Computed values

the transition state of the gas-phase protolysis Al(CH3)F2 + HF → AlF3 + CH4, singlet path / ωB97X-D3(BJ) / breaking Al–C bond length: 2.03 Å / Mayer bond order of the scissile aluminum–carbon bond: 0.85 / breaking H–F bond length: 1.07 Å / Mayer bond order of the scissile hydrogen–fluorine bond: 0.57 / r_Al–F (forming bond): 1.89 Å / MBO(Al···F) for the bond being formed: 0.52
intermediate of the gas-phase ligand exchange Ru(C2H5)Cp(CO)2 + Al(CH3)3 → Ru(C2H5)(CH3)(CO)2 + Al(CH3)2Cp, singlet state, old and new bonds both present / ωB97X-D3(BJ) / Al–C distance (bond formed in the reaction): 2.06 Å / Al-C Mayer bond order (bond formed by the reaction): 0.97
encounter complex in the gas-phase protolytic reaction of Al(C₂H₅)₂Cl with HCl yielding Al(C₂H₅)Cl₂ and C₂H₆, in the singlet electronic state / ωB97X-D3(BJ) / Al–C distance (bond broken in the reaction): 1.95 Å / bond order (Mayer) of the Al–C bond broken on going from reactants to products: 1.05 / H–Cl distance (bond broken in the reaction): 1.29 Å / bond order (Mayer) of the H–Cl bond broken on going from reactants to products: 0.93 / Al–Cl distance (bond formed in the reaction): 2.64 Å / Al-Cl Mayer bond order (bond formed by the reaction): 0.31
intermediate of the gas-phase ligand exchange MoCp2Cl2 + AlCl3 → MoCpCl3 + AlCpCl2, singlet state, old and new bonds both present / ωB97X-D3(BJ) (remark: spin-contaminated) / Al–C distance (bond formed in the reaction): 2.07 Å / Al-C Mayer bond order (bond formed by the reaction): 0.93